Simulation summary

Li2Ca3Ge2Te4Se2 (R-3m) by r2SCAN+rVV10 -> shear modulus G 30 GPa, tensile modulus 74 GPa
K3CoO4 (Fmm2) by r2SCAN+U -> shear modulus G 15 GPa, tensile modulus 40 GPa